| formula | symmetry | system | theory | remark | result |
|---|---|---|---|---|---|
| TiVN2 | #123 | (100) face, a half-occupied layer of VN termination above TiN | r2SCAN | - | magnetization integrated within the sphere around each topmost V atom 0.67 μB |
| BaMn2As2 | #139 | (103) face, Mn termination above As | r2SCAN | - | magnetization integrated within the sphere around each topmost Mn atom 4.07 μB |
| Cr2GaC | #194 | (10-10) face, Ga (out of Cr2Ga) termination above 2 Cr (out of Cr2Ga) and 2 C | r2SCAN | - | magnetization integrated within the sphere around each topmost Cr atom 2.29 μB |
| Cu2MnAl Heusler alloy | - | (111) face, a half-occupied layer of Mn termination above Cu | r2SCAN | - | magnetization integrated within the sphere around each topmost Mn atom 4.12 μB |
| EuCu2Sn2 | C2/m | (40-1) surface, ending in Cu over EuSn2 | r2SCAN | - | magnetization integrated within the sphere around each topmost Eu atom 6.83 μB |
| Mg4VO5 | I4/m | (001) surface, ending in Mg4VO5 over Mg4VO5 | r2SCAN+U | - | magnetization integrated within the sphere around each topmost V atom 2.23 μB |
| PuSn2 | #141 | (001) face, Sn termination above Pu | r2SCAN | - | magnetization integrated within the sphere around each topmost Pu atom 5.23 μB |
| Mo6Fe7 | #166 | (10-11) face, Mo termination above Fe | r2SCAN | - | magnetization integrated within the sphere around each topmost Fe atom 3.08 μB |
| Ba2EuReO6 | #225 | (100) face, a half-occupied layer of Ba termination above O | r2SCAN | - | magnetization integrated within the sphere around each topmost Eu atom 6.30 μB; magnetization integrated within the sphere around each topmost Re atom 0.45 μB |
| Pd | #225 | (110) face, Pd termination above Pd | r2SCAN | - | magnetization integrated within the sphere around each topmost Pd atom 0.42 μB |
| MgMnSi2O6 | #15 | (110) face, O termination above Mn | r2SCAN+U | - | magnetization integrated within the sphere around each topmost Mn atom 4.03 μB |
| monoclinic Sr2MnMoO6 | - | (10-1) face, O termination above O and O | r2SCAN+U | - | magnetization integrated within the sphere around each topmost Mn atom 3.80 μB |
| BaCuO2 | Cmcm | (001) surface, ending in BaCuO2 over BaCuO2, pattern: 2 of 2 that end so | r2SCAN | - | magnetization integrated within the sphere around each topmost Cu atom 0.37 μB |
| C14H28Cu2O20 | #2 | (011) face, H (out of H3O2) termination above a half-occupied layer of O, 2 H (out of H4O), H, H2O (out of H4O), a half-occupied layer of O, CuO, O, H, H2O2 (out of H3O2) and H | r2SCAN+rVV10 | - | magnetization integrated within the sphere around each topmost Cu atom 0.70 μB |
| Pr3Mn4Sn4 | Immm | (011) surface, ending in Pr over Mn and Sn | r2SCAN | 4f moments left out | magnetization integrated within the sphere around each topmost Mn atom 4.15 μB |
| Co3Ge2 | R-3m | (10-11) surface, ending in CoGe over Ge | r2SCAN | - | magnetization integrated within the sphere around each topmost Co atom 1.86 μB |
| KCr5S8 | #12 | (20-1) face, a half-occupied layer of K termination above CrS | r2SCAN | - | magnetization integrated within the sphere around each topmost Cr atom 2.57 μB |
| Sr2NdCu2NbO8 | #140 | (116) face, a half-occupied layer of O termination above 2 O | r2SCAN | 4f moments left out | magnetization integrated within the sphere around each topmost Cu atom 0.47 μB |
| Zr2CoP | #11 | (100) face, P termination above Zr | r2SCAN | - | magnetization integrated within the sphere around each topmost Co atom 0.04 μB |
| MgIrF6 | R-3 | (10-11) surface, ending in half a plane of Mg over F | r2SCAN | - | magnetization integrated within the sphere around each topmost Ir atom 0.46 μB |
| MnPd7 | Cmmm | (041) surface, ending in MnPd7 over MnPd7 | r2SCAN | - | magnetization integrated within the sphere around each topmost Pd atom 0.26 μB; magnetization integrated within the sphere around each topmost Mn atom 4.28 μB |
| FePt5 | #65 | (131) face, FePt5 termination above FePt5 | r2SCAN | - | magnetization integrated within the sphere around each topmost Pt atom 0.28 μB; magnetization integrated within the sphere around each topmost Fe atom 3.59 μB |
| Yb2MgS4 | Fd-3m | (111) surface, ending in half a plane of Yb over Mg | r2SCAN | - | magnetization integrated within the sphere around each topmost Yb atom 0.44 μB |
| Co5Ga | #12 | (110) face, a half-occupied layer of Ga termination above Co | r2SCAN | - | magnetization integrated within the sphere around each topmost Co atom 2.04 μB |
| Nb3VS6 | #182 | (10-10) face, a half-occupied layer of Nb2S4 termination above Nb2VS4 | r2SCAN | - | magnetization integrated within the sphere around each topmost V atom 1.92 μB |
| AgFe(SO4)2 | #12 | (001) face, a half-occupied layer of Ag termination above O | r2SCAN+U | - | magnetization integrated within the sphere around each topmost Fe atom 4.02 μB |
| Ti3Sn | Cmcm | (010) surface, ending in Ti over Sn | r2SCAN | - | magnetization integrated within the sphere around each topmost Ti atom 0.64 μB |
| Ag2PdIrF8 | #2 | (010) face, Ag termination above F | r2SCAN | - | magnetization integrated within the sphere around each topmost Ir atom 0.46 μB |
| Cr3Ga | #223 | (111) face, a half-occupied layer of Cr termination above Ga | r2SCAN | - | magnetization integrated within the sphere around each topmost Cr atom 3.60 μB |
| Co3Ni8 | #12 | (31-2) face, Co3Ni8 termination above Co3Ni8 | r2SCAN | - | magnetization integrated within the sphere around each topmost Co atom 2.05 μB; magnetization integrated within the sphere around each topmost Ni atom 0.83 μB |
| NiPS3 | C2/m | (11-2) surface, ending in S over S, Ni, P and S | r2SCAN+rVV10 | - | magnetization integrated within the sphere around each topmost Ni atom 0.03 μB |
| YMg2Co | #2 | (001) face, Mg termination above Mg and Y | r2SCAN | - | magnetization integrated within the sphere around each topmost Co atom 1.23 μB |